Calculated properties

Formula; Symmetry; Case; Method; Remark; Result
3C-SiC; F-43m; Pt on C's site, charge +2, no free-carrier scattering, 1e20 defects/cm³; r2SCAN + T-matrix and Boltzmann transport; "this method missed its lab check on dopants that give free carriers; the defect's scattering is probably a little low"; "mean phonon-defect scattering rate from the force-constant change alone (2 THz) 0.10 ns⁻¹; mean phonon-defect scattering rate from the force-constant change alone (3 THz) 0.60 ns⁻¹; mean phonon-defect scattering rate from the force-constant change alone (4 THz) 2.6 ns⁻¹; mean phonon-defect scattering rate from the force-constant change alone (6 THz) 230 ns⁻¹; mean phonon-defect scattering rate from the force-constant change alone (8 THz) 100 ns⁻¹; mean phonon-defect scattering rate from the force-constant change alone (12 THz) 88 ns⁻¹"
GaP; -; N(P) defect, electrically neutral, 1x10^20 defects/cc; r2SCAN + T-matrix and Boltzmann transport; this method missed its lab check; "mean phonon-defect scattering rate from the force-constant change alone (0.5 THz) 0.00092 ns⁻¹; mean phonon-defect scattering rate from the force-constant change alone (1 THz) 0.022 ns⁻¹; mean phonon-defect scattering rate from the force-constant change alone (1.5 THz) 0.21 ns⁻¹; mean phonon-defect scattering rate from the force-constant change alone (2 THz) 1.3 ns⁻¹; mean phonon-defect scattering rate from the force-constant change alone (3 THz) 22 ns⁻¹"